C15 Ir₂U, Zr atom occupying a U lattice site (Zr_U), 1 in every 8 substituted by HSE (remark: doubtful: it includes the strain energy of another functional's geometry) => substitution energy 0.1 eV
Ca₃GaN in No. 221, P atom occupying a N lattice site (P_N), 1 in every 7 substituted by HSE (remark: doubtful: it includes the strain energy of another functional's geometry) => substitution energy 0.2 eV
Mo₂S₃Te in No. 164, Br atom occupying a Te lattice site (Br_Te), 1 in every 6 substituted by r2SCAN+D3(BJ) => substitution energy 0.3 eV
Fe4Al3B2 in P4/mmm, Zn substituting for Al (next to 2 Al, 4 B and 8 Fe), 1 in 12 by GGA-PBEsol => substitution energy 1.4 eV
In₂NiTe₄ in No. 82, Sb atom occupying a Te lattice site (Sb_Te), 1 in every 20 substituted by r²SCAN => substitution energy 0.7 eV
MgNiSn₂ in No. 65, Pd atom occupying a Ni lattice site (Pd_Ni), 1 in every 9 substituted by MACE-MPA-0 (machine-learned potential) => substitution energy -0.8 eV
GaNi₆Ta in No. 123, W atom occupying a Ta lattice site (W_Ta), 1 in every 4 substituted by GGA-PBEsol => substitution energy 1.2 eV
BaSrAg2Te2F2 in P4mm, Cl substituting for F, 1 in 8 by r²SCAN => substitution energy 2.6 eV
Al₂CuPd in No. 225, Co atom occupying a Pd lattice site (Co_Pd), 1 in every 8 substituted by GGA-PBEsol => substitution energy 0.7 eV
double perovskite La₂MgO₆Zr, Hf atom occupying a Zr lattice site (Hf_Zr), 1 in every 4 substituted by r2SCAN+D3(BJ)-ATM => substitution energy -0.3 eV
AsOY in No. 8, F atom occupying an O lattice site (F_O), 1 in every 10 substituted by r²SCAN (remark: doubtful: it includes the strain energy of another functional's geometry) => substitution energy 0.0 eV
CuMgS₄Sn in No. 74, Bi atom occupying a Mg lattice site (Bi_Mg), 1 in every 4 substituted by GGA-PBEsol => substitution energy 1.4 eV